Calculated properties

| Compound | Space group | Case | Functional | Remark | Energy of substitution [eV] |
|---|---|---|---|---|---|
| MgB4 | No. 62 | Ag(Mg), 1 in 8 | HSE06 | - | 2.43 |
| Sr2Au | No. 140 | Zn(Au), 1 in 8 | HSE06 | doubtful: it includes the strain energy of another functional's geometry | 1.23 |
| TiV5W2 | No. 139 | Hf(Ti), 1 in 4 | rev-vdW-DF2 | doubtful: it includes the strain energy of another functional's geometry | 0.46 |
| BaMg2AgGa | No. 107 | Sr(Ba), 1 in 5 | r2SCAN | - | 0.01 |
| Ta4CoP | No. 124 | As(P), 1 in 4 | r2SCAN | - | 1.05 |
| Hf3Zr2S9Se | No. 156 | Cl(S) (site 7 of 9), 1 in 27 | PET-OMat-S (machine-learned potential) | doubtful: it includes the strain energy of another functional's geometry | -0.38 |
| BaPd5 | No. 191 | Au(Pd) (8-fold site), 1 in 30 | r2SCAN | - | -0.44 |
| Ti2Fe3Sb2 | No. 160 | Bi(Sb) (13-fold site), 1 in 8 | LDA | doubtful: it includes the strain energy of another functional's geometry | 1.58 |
| Ca2VO3 | No. 71 | N(O) (site 1 of 2), 1 in 24 | r2SCAN+D3(BJ)-ATM | - | 3.72 |
| Hf3Zr4TiN8 | No. 166 | Cl(N) (next to 3 Hf and 3 Zr), 1 in 16 | PBEsol | - | 4.79 |
| V3Cr4 | No. 148 | Ti(Cr) (next to 8 Cr), 1 in 16 | PBEsol | - | 0.44 |
| Ba2ZrTiO6 | No. 225 | Nb(Zr), 1 in 4 | N12 | doubtful: it includes the strain energy of another functional's geometry | 1.99 |
| Ti4NbNi3Ge4 | No. 6 | Au(Ni) (3-fold site), 1 in 6 | PBEsol | - | 0.55 |
| La2CrAl3 | No. 194 | Mo(Cr), 1 in 6 | HSE06 | doubtful: it includes the strain energy of another functional's geometry | 0.60 |
| hP12-WB2 | No. 194 | Ta(W), 1 in 16 | r2SCAN+rVV10 | - | -1.19 |
| PtPd9Bi2 | No. 123 | Zn(Pd) (site 2 of 4), 1 in 18 | HSE06 | - | -0.36 |
| AgPb2ClBr4 | No. 12 | Bi(Pb), 1 in 6 | HSE06 | doubtful: it includes the strain energy of another functional's geometry | 1.53 |
| TaMoFe4 | No. 216 | Re(Mo), 1 in 4 | SevenNet-0 (machine-learned potential) | - | 0.12 |
| inverse perovskite Ca3TlN | - | Cd(Ca), 1 in 24 | PBEsol | doubtful | 1.29 |
| TiCoGe | No. 62 | Si(Ge), 1 in 8 | PET-MAD-S 1.6 (machine-learned potential) | - | -0.60 |
| cassiterite (SnO2) | - | Co(Sn), 1 in 8 | TM | doubtful: it includes the strain energy of another functional's geometry | 3.60 |
| Mg3YPd4 | No. 123 | Zr(Y), 1 in 4 | r2SCAN | - | 0.34 |
| LuMn4Al8 | No. 12 | Sn(Al) (14-fold site), 1 in 16 | r2SCAN | - | 0.86 |
| ZrCoSi | No. 11 | As(Si) (next to 3 Co and 6 Zr), 1 in 12 | r2SCAN+rVV10 | doubtful: it includes the strain energy of another functional's geometry | -0.49 |
| Rb2Cu2TiTe4 | No. 21 | Sb(Te), 1 in 16 | MACE-MPA-0 (machine-learned potential) | - | 1.39 |
| ordered PtS1.5Se0.5 | - | Cl(S) (site 3 of 3) in a sheet, 1 in 18 | PET-OMat-S (machine-learned potential) | - | 0.15 |
| Sn2Ge2SSe7 | No. 6 | B(Ge) (next to 2 S and 4 Se), 1 in 4 | HSE06+D3(BJ) | - | 1.43 |
| Zr2Nb3Fe | No. 166 | Ru(Fe), 1 in 4 | PBEsol | - | -0.76 |
| BaMg2Au | No. 160 | Cd(Au), 1 in 8 | TM | doubtful: it includes the strain energy of another functional's geometry | 0.99 |
| HfTiNi2Cu2In2 | No. 115 | Sn(In) (site 1 of 2), 1 in 8 | optPBE-vdW | doubtful: it includes the strain energy of another functional's geometry | -0.26 |
| La8PtGe5 | No. 82 | Al(Ge) (site 2 of 2), 1 in 10 | r2SCAN | - | 1.93 |
| Sc4RuIr3 | I4/mmm | Hf substituting for Sc, 1 in 16 | r2SCAN+SOC | doubtful: it includes the strain energy of another functional's geometry | -0.38 |